Calculated properties

HSE06 predicts that FeSi4As2P2 (P1) has an energy of mixing ΔE_mix (reference states: FeSi4P4 and FeSi4As4, both in space group P1) of 15.14 meV atom⁻¹.